First-principles data

HSE06 predicts that MgPb3S4 (C2/m) (+1% biaxial strain in the (001) plane) has a distance from magnesium to the furthest atom in its first coordination sphere of 2.758 Å and an ε⊥ (normal to the (001) plane) of -0.634 %.

PBEsol predicts that Mg₃CdF₈ (Cmmm) ((100) in-plane biaxial strain of +1.5%) has a distance from magnesium to the furthest atom in its first coordination sphere of 2.085 Å and an ε⊥ (normal to the (100) plane) of -0.770 %.

HSE06 gives SrMgSi (Pnma) (+1% uniaxial strain along [100]) a distance from magnesium to the furthest atom in its first coordination sphere of 2.963 Å and an average lateral strain of -0.184 %.

HSE06 gives Mg2PN3 (Cmc21) a distance from magnesium to the furthest atom in its first coordination sphere of 2.135 Å.

r2SCAN predicts that HgMg₂Zn₂SeTe₄ (Cm) ((010) in-plane biaxial strain of +1%) has a distance from magnesium to the furthest atom in its first coordination sphere of 2.808 Å and an ε⊥ (normal to the (010) plane) of -0.788 %.

r2SCAN gives Mg₂Hf₂SbAs (Cmcm) ((001) in-plane biaxial strain of +0.5%) a distance from magnesium to the furthest atom in its first coordination sphere of 3.267 Å and an ε⊥ (normal to the (001) plane) of -0.190 %.

r2SCAN gives Mg₄MnCd₃S₄Te₄ (Cm) (+4.5% axial strain in the [010] direction) a distance from magnesium to the furthest atom in its first coordination sphere of 2.797 Å and an average lateral strain of -1.673 %.

HSE06 predicts that magnesium orthotitanate (Imma) (under 8 GPa) has a distance from magnesium to the furthest atom in its first coordination sphere of 2.093 Å and a (V − V0)/V0 of -4.613 %.

HSE06 predicts that MgHgZn₂Te₄ (Amm2) ((010) in-plane biaxial strain of -1%) has a distance from magnesium to the furthest atom in its first coordination sphere of 2.779 Å and an ε⊥ (normal to the (010) plane) of 0.800 %.

r2SCAN gives Mg₂SiGeO₆ (P1) (-0.75% axial strain in the [001] direction) a distance from magnesium to the furthest atom in its first coordination sphere of 2.272 Å and an average lateral strain of 0.430 %.

HSE06 predicts that MgV5O12 (C2) (+2% uniaxial strain along [100]) has a distance from magnesium to the furthest atom in its first coordination sphere of 2.154 Å and an average lateral strain of -0.645 %.